## O vacancy in the interfacial region between Al2O3 and the Ga-terminated GaAs(001) substrate, 0.1 Å into the amorphous Al2O3 from interface 1, the upper cation-terminated (001) face of GaAs against Al2O3
HSE results
remark: one site in one model; one charge is only metastable; this method missed its lab check
ε(-1/-2) − E_VBM, GaAs: 1.46 eV